{"compound": "Ga4GeSb2Se", "space_group": "I-42m", "system": "tin atom occupying an antimony lattice site, site fraction 1/10", "method": "LDA", "remark": "doubtful: it includes the strain energy of another functional's geometry", "substitution energy [eV]": 0.74}
{"compound": "FrRuF6", "space_group": "R-3m", "system": "(11-20) face, 12.2 Å slab", "method": "r2SCAN+D3(BJ)", "surface energy [J/m²]": 0.14}
{"compound": "RuIr2", "space_group": "Immm", "method": "HSE06", "theoretical band gap [eV]": 0.00}
{"compound": "Mg5STe3Se", "space_group": "Cm", "method": "DD-PBE0", "theoretical band gap [eV]": 3.05}
{"compound": "VRuCoGa", "space_group": "F-43m", "method": "MACE-MPA-0 (machine-learned potential)", "volume [Å³ per atom]": 12.8}
{"compound": "MgCuAs", "system": "(11-20) surface slab, thickness t ≈ 8 Å (ordered-cell indices), Hg substitution at the outermost Mg sites", "method": "PBEsol", "ionization potential [eV]": 4.74}
{"compound": "Ga5BAs6", "space_group": "Cm", "system": "neutral arsenic-site vacancy (site 3 of 6), 72-atom supercell, referenced to the pure elements", "method": "r2SCAN", "remark": "doubtful", "defect formation energy [eV]": 3.07}
{"compound": "Zr2Zn3", "space_group": "Fdd2", "system": "(1 0 0) face, 4.6 Å slab", "method": "HSE06", "density of states within about 0.2 eV of the Fermi level [states/eV per atom]": 0.650}
{"compound": "Ti4AlSb", "space_group": "C2/m", "method": "PBEsol", "lowest optical phonon at the zone centre (negative if imaginary) [cm⁻¹]": 136.7}
{"compound": "InGa2AlSb4", "space_group": "P-42m", "system": "mercury atom occupying a gallium lattice site, site fraction 1/8", "method": "PBEsol", "remark": "doubtful", "substitution energy [eV]": 0.60}
{"compound": "BaZnAl3", "space_group": "I-4m2", "system": "(1 0 0) face, 13.4 Å slab", "method": "MACE-MPA-0 (machine-learned potential)", "surface energy [J/m²]": 0.72}
{"compound": "Cs2SnHgBr6", "space_group": "R-3", "system": "(10-10) surface, 9.2 Å film", "method": "HSE06", "remark": "doubtful: the cells may differ in a second way, such as a distortion that only some of them made, so their differences needn't come from the stated change", "ionization potential [eV]": 6.44}